Calculated properties

We ran DFT-r2SCAN on CoFeBi2O8 in Cmmm (at 3 GPa) and found that its average DOS within approximately ±0.4 eV of the Fermi level is 0.202 states/eV per atom, its spin polarization P close to the Fermi level is -11.06 % and its maximum site-projected spin moment is 2.198 μB.